Calculated properties

* clean Si(001)-(2×1) under −1.5% biaxial strain, reaction SiH2Cl2(g) → SiHCl2* + H* (dissociative adsorption) at the two atoms of one dimer (bare Si and bare Si), 2.29 nm² supercell: r2SCAN+rVV10 d(Si–Si) at the TS (bond formed) 2.82 Å, d(H–Si) at the TS (bond formed) 1.65 Å, d(Si–H) at the TS (bond cleaved) 1.63 Å, lower bound on the magnitude of the imaginary frequency at the transition state 80 cm^-1